Crystal, System, Method, Remark, "Zn 1s binding energy shift in the initial-state approximation, relative to the Zn mean in the pristine film [eV]", "Initial-state contribution to the Zn 1s binding energy shift, referenced to the same atom with no defect present [eV]"
low-density a-InGaZnO4 model with ρ = 5.53 g·cm⁻³, "Zn atom (bonded to 4 O; 3.56 Å from the defect) at an O vacancy holding two H (charge +2; as one H on metal and a hydroxyl; the missing O was bonded to 1 In, 1 Ga and 1 Zn; nearest metals Zn at 1.9 Å, In at 2.1 Å, Ga at 2.7 Å, Zn at 3.4 Å and Zn at 3.4 Å)", r²SCAN, "not checked against measurements; a learned potential made the glass; without the cell's charged background, about 0.2 eV higher per unit of positive charge; with the core hole its sign may differ", 0.18, 0.06